monoclinic HfO₂ in P2₁/c, No. 14, Al-Ta pair (Al_Hf–Ta_Hf), charge +1, spin 1/2, about C1 symmetry, nucleus: Ta with 7 O at 1.95 to 2.24 Å, part of the defect, 4.04 Å from the atom with the most spin / DD-PBE0 on HSE06 geometries (remark: transition-metal guests' couplings missed their lab check; a lower, rearranged state exists; the PAW potential made test molecules' isotropic parts too large; the isotropic part lacks core polarization) / ¹⁸¹Ta isotropic hyperfine constant a 0.98 MHz